crystal; space group; system; theory; remark; result
MgFe2O4; I41/amd; +2.4% biaxial strain in the (100) plane, other dimensions held; GGA-PBEsol; doubtful; E_strain 12.49 meV per atom
Ni2Cu5; R-3m; +1.2% biaxial strain in the (0001) plane; MEAM (force field); -; "E_strain 3.055 meV per atom; average in-plane stress (tensile positive) 3.410 GPa"
Fe2CoPdNi4; C2/m, no. 12; +1.5% axial strain along [010] at fixed cross-section; MACE-MPA-0 (machine-learned potential); -; "E_strain 2.166 meV per atom; σ (uniaxial, tension positive) 3.813 GPa"
CsAlO2; Fd-3m, no. 227; +2% (001) biaxial strain, out-of-plane dimension fixed; GGA-PBE; -; "E_strain 7.720 meV per atom; average in-plane stress (tensile positive) 3.546 GPa"
ZrTiSi4; F222, no. 22; biaxially strained by +0.8% in the (001) plane; LDA; doubtful; E_strain 2.055 meV per atom
Ca3CTe; Pm-3m; -2.25% uniaxial strain along [001], other dimensions held; RPBE; -; "E_strain 4.066 meV per atom; σ (uniaxial, tension positive) -2.175 GPa"
orthorhombic tridymite (SiO2); C2221, no. 20; +1% uniaxial deformation along [010]; Tersoff (force field); -; "E_strain 0.447 meV per atom; σ (uniaxial, tension positive) 0.942 GPa"
LiNbO3; C2/m, no. 12; -0.5% uniaxial deformation along [010]; CHGNet 0.3.0+D3(BJ) (machine-learned potential); -; "E_strain 0.108 meV per atom; σ (uniaxial, tension positive) -0.565 GPa"